{"compound": "monoclinic Tl₂TeO₄", "space_group": "C2/c", "system": "temperature: 300", "method": "r2SCAN meta-GGA", "lattice thermal conductivity in its best direction at 300 K by the Boltzmann equation in r2SCAN [W/(m K)]": 1.61, "lattice thermal conductivity in its worst direction at 300 K by the Boltzmann equation in r2SCAN [W/(m K)]": 0.62, "ratio of the best direction's lattice thermal conductivity to the worst's at 300 K by the Boltzmann equation in r2SCAN": 2.61, "mean lattice thermal conductivity with one isotope of each element at 300 K by the Boltzmann equation in r2SCAN [W/(m K)]": 1.06, "mean width of the phonons, as a share of their frequency, in r2SCAN at 300 K [%]": 3.9, "share of the lattice thermal conductivity that is tunnelling between modes in r2SCAN at 300 K [%]": 17}
{"compound": "orthorhombic Ce₂SbON", "space_group": "Cmme", "system": "temperature: 300", "method": "r2SCAN meta-GGA", "lattice thermal conductivity in its best direction at 300 K by the Boltzmann equation in r2SCAN [W/(m K)]": 9.51, "lattice thermal conductivity in r2SCAN at 300 K in the worst direction [W/(m K)]": 2.67, "ratio of the lattice thermal conductivity in r2SCAN at 300 K in the best direction to that in the worst": 3.6, "mean lattice thermal conductivity with one isotope of each element at 300 K by the Boltzmann equation in r2SCAN [W/(m K)]": 6.90, "mean width of the phonons, as a share of their frequency, at 300 K by the Boltzmann equation in r2SCAN [%]": 1.5, "share of the lattice thermal conductivity that is tunnelling between modes at 300 K by the Boltzmann equation in r2SCAN [%]": 2}
{"compound": "orthorhombic zinc fluoride", "space_group": "Pbcn", "system": "temperature: 300", "method": "r2SCAN meta-GGA", "lattice thermal conductivity in its best direction at 300 K by the Boltzmann equation in r2SCAN [W/(m K)]": 5.74, "lattice thermal conductivity in its worst direction at 300 K by the Boltzmann equation in r2SCAN [W/(m K)]": 4.96, "ratio of the best direction's lattice thermal conductivity to the worst's at 300 K by the Boltzmann equation in r2SCAN": 1.16, "mean lattice thermal conductivity with one isotope of each element at 300 K by the Boltzmann equation in r2SCAN [W/(m K)]": 5.27, "mean width of the phonons, as a share of their frequency, at 300 K by the Boltzmann equation in r2SCAN [%]": 3.2, "share of the lattice thermal conductivity that is tunnelling between modes at 300 K by the Boltzmann equation in r2SCAN [%]": 11}
{"compound": "orthorhombic YPS", "space_group": "Pnma", "method": "r2SCAN meta-GGA", "lattice thermal conductivity in its best direction at 300 K by the Boltzmann equation in r2SCAN [W/(m K)]": 8.59, "free path beyond which half of the heat is carried at 300 K by the Boltzmann equation in r2SCAN [nm]": 24.8, "mean lattice thermal conductivity with one isotope of each element at 300 K by the Boltzmann equation in r2SCAN [W/(m K)]": 6.41, "share of the heat-carrying phonons' scattering that is by four-phonon collisions at 300 K by the Boltzmann equation in r2SCAN [%]": 5}
{"compound": "rhombohedral sodium yttrium sulfide", "space_group": "R-3m", "system": "temperature: 300", "method": "r2SCAN meta-GGA", "lattice thermal conductivity in its best direction at 300 K by the Boltzmann equation in r2SCAN [W/(m K)]": 5.90, "mean lattice thermal conductivity with one isotope of each element at 300 K by the Boltzmann equation in r2SCAN [W/(m K)]": 4.75, "share of the heat-carrying phonons' scattering that is by four-phonon collisions at 300 K by the Boltzmann equation in r2SCAN [%]": 12, "free path beyond which half of the heat is carried at 300 K by the Boltzmann equation in r2SCAN [nm]": 17.7}
{"compound": "RbAgO", "space_group": "I4/mmm", "system": "temperature: 300", "method": "r2SCAN meta-GGA", "lattice thermal conductivity in its best direction at 300 K by the Boltzmann equation in r2SCAN [W/(m K)]": 1.94, "lattice thermal conductivity in its worst direction at 300 K by the Boltzmann equation in r2SCAN [W/(m K)]": 1.85, "ratio of the best direction's lattice thermal conductivity to the worst's at 300 K by the Boltzmann equation in r2SCAN": 1.05, "mean lattice thermal conductivity with one isotope of each element at 300 K by the Boltzmann equation in r2SCAN [W/(m K)]": 1.89, "mean width of the phonons, as a share of their frequency, in r2SCAN at 300 K [%]": 2.9, "share of the lattice thermal conductivity that is tunnelling between modes in r2SCAN at 300 K [%]": 8}
{"compound": "CsNa2Ag3P2", "space_group": "R-3m", "system": "temperature: 300", "method": "r2SCAN meta-GGA", "lattice thermal conductivity in its best direction at 300 K by the Boltzmann equation in r2SCAN [W/(m K)]": 0.69, "lattice thermal conductivity in its worst direction at 300 K by the Boltzmann equation in r2SCAN [W/(m K)]": 0.58, "ratio of the best direction's lattice thermal conductivity to the worst's at 300 K by the Boltzmann equation in r2SCAN": 1.18, "mean lattice thermal conductivity with one isotope of each element at 300 K by the Boltzmann equation in r2SCAN [W/(m K)]": 0.62, "mean width of the phonons, as a share of their frequency, at 300 K by the Boltzmann equation in r2SCAN [%]": 6.0, "free path beyond which half of the heat is carried at 300 K by the Boltzmann equation in r2SCAN [nm]": 4.8}
{"compound": "Na2ZnSiO4", "space_group": "Pc", "system": "temperature: 300", "method": "r2SCAN meta-GGA", "lattice thermal conductivity in its best direction at 300 K by the Boltzmann equation in r2SCAN [W/(m K)]": 6.78, "mean lattice thermal conductivity with one isotope of each element at 300 K by the Boltzmann equation in r2SCAN [W/(m K)]": 5.33, "share of the heat-carrying phonons' scattering that is by four-phonon collisions at 300 K by the Boltzmann equation in r2SCAN [%]": 13, "free path beyond which half of the heat is carried at 300 K by the Boltzmann equation in r2SCAN [nm]": 54.2}
{"compound": "monoclinic Rb₂Cd₂O₃", "space_group": "P2₁/c", "system": "temperature: 300", "method": "r2SCAN meta-GGA", "lattice thermal conductivity in its best direction at 300 K by the Boltzmann equation in r2SCAN [W/(m K)]": 1.79, "mean lattice thermal conductivity with one isotope of each element at 300 K by the Boltzmann equation in r2SCAN [W/(m K)]": 1.45, "share of the heat-carrying phonons' scattering that is by four-phonon collisions at 300 K by the Boltzmann equation in r2SCAN [%]": 20, "free path beyond which half of the heat is carried at 300 K by the Boltzmann equation in r2SCAN [nm]": 7.1}
{"compound": "orthorhombic SrBiO₂I", "space_group": "Cmcm", "system": "temperature: 300", "method": "r2SCAN meta-GGA", "lattice thermal conductivity in its best direction at 300 K by the Boltzmann equation in r2SCAN [W/(m K)]": 5.15, "mean lattice thermal conductivity with one isotope of each element at 300 K by the Boltzmann equation in r2SCAN [W/(m K)]": 3.23, "share of the heat-carrying phonons' scattering that is by four-phonon collisions at 300 K by the Boltzmann equation in r2SCAN [%]": 12, "free path beyond which half of the heat is carried at 300 K by the Boltzmann equation in r2SCAN [nm]": 17.3}
{"compound": "α-AlF3", "space_group": "R-3c", "system": "temperature: 300", "method": "r2SCAN meta-GGA", "lattice thermal conductivity in its best direction at 300 K by the Boltzmann equation in r2SCAN [W/(m K)]": 25.70, "lattice thermal conductivity in r2SCAN at 300 K in the worst direction [W/(m K)]": 18.27, "ratio of the lattice thermal conductivity in r2SCAN at 300 K in the best direction to that in the worst": 1.4, "mean lattice thermal conductivity with one isotope of each element at 300 K by the Boltzmann equation in r2SCAN [W/(m K)]": 20.75, "mean width of the phonons, as a share of their frequency, in r2SCAN at 300 K [%]": 1.0, "share of the lattice thermal conductivity that is tunnelling between modes at 300 K by the Boltzmann equation in r2SCAN [%]": 3}
{"compound": "SrCd4O5", "space_group": "I4/m", "method": "r2SCAN meta-GGA", "lattice thermal conductivity in its best direction at 300 K by the Boltzmann equation in r2SCAN [W/(m K)]": 4.93, "free path beyond which half of the heat is carried at 300 K by the Boltzmann equation in r2SCAN [nm]": 62.5, "mean lattice thermal conductivity with one isotope of each element at 300 K by the Boltzmann equation in r2SCAN [W/(m K)]": 4.71, "share of the heat-carrying phonons' scattering that is by four-phonon collisions at 300 K by the Boltzmann equation in r2SCAN [%]": 12}
{"compound": "tetragonal Mg₂ZnF₆", "space_group": "P4₂/mnm", "system": "temperature: 300", "method": "r2SCAN meta-GGA", "lattice thermal conductivity in its best direction at 300 K by the Boltzmann equation in r2SCAN [W/(m K)]": 10.56, "mean lattice thermal conductivity with one isotope of each element at 300 K by the Boltzmann equation in r2SCAN [W/(m K)]": 9.66, "share of the heat-carrying phonons' scattering that is by four-phonon collisions at 300 K by the Boltzmann equation in r2SCAN [%]": 7, "free path beyond which half of the heat is carried at 300 K by the Boltzmann equation in r2SCAN [nm]": 22.0}
{"compound": "tetragonal CuGaGeS₄", "space_group": "I-4", "system": "temperature: 300", "method": "r2SCAN meta-GGA", "lattice thermal conductivity in its best direction at 300 K by the Boltzmann equation in r2SCAN [W/(m K)]": 15.68, "lattice thermal conductivity in its worst direction at 300 K by the Boltzmann equation in r2SCAN [W/(m K)]": 10.58, "ratio of the best direction's lattice thermal conductivity to the worst's at 300 K by the Boltzmann equation in r2SCAN": 1.48, "mean lattice thermal conductivity with one isotope of each element at 300 K by the Boltzmann equation in r2SCAN [W/(m K)]": 12.60, "mean width of the phonons, as a share of their frequency, at 300 K by the Boltzmann equation in r2SCAN [%]": 1.6, "share of the lattice thermal conductivity that is tunnelling between modes at 300 K by the Boltzmann equation in r2SCAN [%]": 1}
{"compound": "hexagonal lithium zinc antimonide", "space_group": "P6₃mc", "system": "temperature: 300", "method": "r2SCAN meta-GGA", "lattice thermal conductivity in its best direction at 300 K by the Boltzmann equation in r2SCAN [W/(m K)]": 2.38, "mean lattice thermal conductivity with one isotope of each element at 300 K by the Boltzmann equation in r2SCAN [W/(m K)]": 2.16, "share of the heat-carrying phonons' scattering that is by four-phonon collisions at 300 K by the Boltzmann equation in r2SCAN [%]": 18, "free path beyond which half of the heat is carried at 300 K by the Boltzmann equation in r2SCAN [nm]": 11.1}
{"compound": "tetragonal SrCdAsF", "space_group": "P4/nmm", "system": "temperature: 300", "method": "r2SCAN+rVV10", "lattice thermal conductivity in its best direction at 300 K by the Boltzmann equation in r2SCAN [W/(m K)]": 3.25, "lattice thermal conductivity in r2SCAN with dispersion forces at 300 K in the worst direction [W/(m K)]": 1.95, "ratio of the lattice thermal conductivity in r2SCAN with dispersion forces at 300 K in the best direction to that in the worst": 1.7, "mean lattice thermal conductivity with one isotope of each element at 300 K by the Boltzmann equation in r2SCAN [W/(m K)]": 2.82, "mean width of the phonons, as a share of their frequency, in r2SCAN with dispersion forces at 300 K [%]": 2.7, "share of the lattice thermal conductivity that is tunnelling between modes at 300 K by the Boltzmann equation in r2SCAN [%]": 4}
{"compound": "orthorhombic NaZn₂InTe₄", "space_group": "Pmn2₁", "system": "temperature: 300", "method": "r2SCAN meta-GGA", "lattice thermal conductivity in its best direction at 300 K by the Boltzmann equation in r2SCAN [W/(m K)]": 1.86, "mean lattice thermal conductivity with one isotope of each element at 300 K by the Boltzmann equation in r2SCAN [W/(m K)]": 1.74, "share of the heat-carrying phonons' scattering that is by four-phonon collisions at 300 K by the Boltzmann equation in r2SCAN [%]": 17, "free path beyond which half of the heat is carried at 300 K by the Boltzmann equation in r2SCAN [nm]": 40.1}
{"compound": "monoclinic Ca₃PdO₄", "space_group": "C2/m", "system": "temperature: 300", "method": "r2SCAN+rVV10", "lattice thermal conductivity in its best direction at 300 K by the Boltzmann equation in r2SCAN [W/(m K)]": 23.18, "lattice thermal conductivity in r2SCAN with dispersion forces at 300 K in the worst direction [W/(m K)]": 6.50, "ratio of the lattice thermal conductivity in r2SCAN with dispersion forces at 300 K in the best direction to that in the worst": 3.6, "mean lattice thermal conductivity with one isotope of each element at 300 K by the Boltzmann equation in r2SCAN [W/(m K)]": 13.35, "mean width of the phonons, as a share of their frequency, in r2SCAN with dispersion forces at 300 K [%]": 1.3, "share of the lattice thermal conductivity that is tunnelling between modes at 300 K by the Boltzmann equation in r2SCAN [%]": 2}
{"compound": "CdRh2O4", "space_group": "Fd-3m", "method": "r2SCAN meta-GGA", "lattice thermal conductivity in its best direction at 300 K by the Boltzmann equation in r2SCAN [W/(m K)]": 25.18, "free path beyond which half of the heat is carried at 300 K by the Boltzmann equation in r2SCAN [nm]": 114.0, "mean lattice thermal conductivity with one isotope of each element at 300 K by the Boltzmann equation in r2SCAN [W/(m K)]": 25.48, "share of the heat-carrying phonons' scattering that is by four-phonon collisions at 300 K by the Boltzmann equation in r2SCAN [%]": 4}
{"compound": "trigonal SrGa₄As₄", "space_group": "P-3m1", "system": "temperature: 300, grain: 50", "method": "r2SCAN meta-GGA", "lattice thermal conductivity in its best direction at 300 K by the Boltzmann equation in r2SCAN [W/(m K)]": 11.46, "mean lattice thermal conductivity with one isotope of each element at 300 K by the Boltzmann equation in r2SCAN [W/(m K)]": 10.79, "share of the heat-carrying phonons' scattering that is by four-phonon collisions at 300 K by the Boltzmann equation in r2SCAN [%]": 7, "free path beyond which half of the heat is carried at 300 K by the Boltzmann equation in r2SCAN [nm]": 44.5, "lattice thermal conductivity along a at 300 K by the Boltzmann equation in r2SCAN [W/(m K)]": 11.46, "lattice thermal conductivity along b at 300 K by the Boltzmann equation in r2SCAN [W/(m K)]": 11.46}
{"compound": "trigonal CuScS₂", "space_group": "P3m1", "system": "temperature: 300", "method": "r2SCAN+rVV10", "lattice thermal conductivity in its best direction at 300 K by the Boltzmann equation in r2SCAN [W/(m K)]": 5.48, "lattice thermal conductivity in its worst direction at 300 K by the Boltzmann equation in r2SCAN [W/(m K)]": 3.85, "ratio of the best direction's lattice thermal conductivity to the worst's at 300 K by the Boltzmann equation in r2SCAN": 1.42, "mean lattice thermal conductivity with one isotope of each element at 300 K by the Boltzmann equation in r2SCAN [W/(m K)]": 4.96, "mean width of the phonons, as a share of their frequency, at 300 K by the Boltzmann equation in r2SCAN [%]": 2.8, "share of the lattice thermal conductivity that is tunnelling between modes at 300 K by the Boltzmann equation in r2SCAN [%]": 3}
{"compound": "trigonal Sm₂CF₂", "space_group": "P-3m1", "system": "temperature: 300", "method": "r2SCAN meta-GGA", "lattice thermal conductivity in its best direction at 300 K by the Boltzmann equation in r2SCAN [W/(m K)]": 6.35, "mean lattice thermal conductivity with one isotope of each element at 300 K by the Boltzmann equation in r2SCAN [W/(m K)]": 5.98, "share of the heat-carrying phonons' scattering that is by four-phonon collisions at 300 K by the Boltzmann equation in r2SCAN [%]": 6, "free path beyond which half of the heat is carried at 300 K by the Boltzmann equation in r2SCAN [nm]": 22.3}
{"compound": "Sc2GaO3(BO3)", "space_group": "C2/m", "system": "temperature: 300", "method": "r2SCAN meta-GGA", "lattice thermal conductivity in its best direction at 300 K by the Boltzmann equation in r2SCAN [W/(m K)]": 12.58, "lattice thermal conductivity in its worst direction at 300 K by the Boltzmann equation in r2SCAN [W/(m K)]": 4.74, "ratio of the best direction's lattice thermal conductivity to the worst's at 300 K by the Boltzmann equation in r2SCAN": 2.65, "mean lattice thermal conductivity with one isotope of each element at 300 K by the Boltzmann equation in r2SCAN [W/(m K)]": 8.23, "mean width of the phonons, as a share of their frequency, at 300 K by the Boltzmann equation in r2SCAN [%]": 1.8, "share of the lattice thermal conductivity that is tunnelling between modes at 300 K by the Boltzmann equation in r2SCAN [%]": 6}
{"compound": "orthorhombic K₂PtSe₂", "space_group": "Immm", "system": "temperature: 300", "method": "r2SCAN meta-GGA", "lattice thermal conductivity in its best direction at 300 K by the Boltzmann equation in r2SCAN [W/(m K)]": 5.61, "lattice thermal conductivity in r2SCAN at 300 K in the worst direction [W/(m K)]": 1.33, "ratio of the lattice thermal conductivity in r2SCAN at 300 K in the best direction to that in the worst": 4.2, "mean lattice thermal conductivity with one isotope of each element at 300 K by the Boltzmann equation in r2SCAN [W/(m K)]": 2.82, "mean width of the phonons, as a share of their frequency, in r2SCAN at 300 K [%]": 2.5, "share of the lattice thermal conductivity that is tunnelling between modes at 300 K by the Boltzmann equation in r2SCAN [%]": 3}